Simulation summary

[SCAN] monoclinic Sb2S3 in C2/m, no. 12, 2D form, 2-layer-thick film: electron affinity χ = 4.84 eV
[PBE+D3(BJ)] monoclinic Hf2ZrS6 in C2/m, no. 12, 2D form, 2-layer-thick film: electron affinity χ = 5.28 eV
[HSE06@PBE] AlBN2 in Cm, (010) surface, 4.0 Å film: electron affinity χ = 3.15 eV
[r2SCAN+rVV10] hexagonal InTe in P6_3/mmc, no. 194, 2D form, 3-layer-thick film: electron affinity χ = 4.18 eV